Calculated properties

| crystal | symmetry | theory | remark | E_form [eV atom⁻¹] |
|---|---|---|---|---|
| Sb4PO4I | C2/m, monoclinic | r²SCAN | - | -0.81 |
| ordered SnS1.5Se0.5 | P3m1, trigonal | LDA | doubtful: it includes the strain energy of another functional's geometry | -0.45 |